| formula | case | method | remark | vibrational frequency ν_min of B (lowest of 3 modes, fixed host) [1/cm] | partial-Hessian vibrational frequency (only the B atom displaced, middle of three modes) [1/cm] | highest of the three B vibrational frequencies with host atoms fixed [1/cm] |
|---|---|---|---|---|---|---|
| additional B atom in a-Ti35Al15N50 | in one cell, at the highest saddle of the easiest endless path, with nearby atoms N 1.36, Ti 2.14, Ti 2.21, Ti 2.40 Å away | r2SCAN | a learned potential made the glass; no mode is imaginary here, as the unstable one also moves the host | 135 | 497 | 1082 |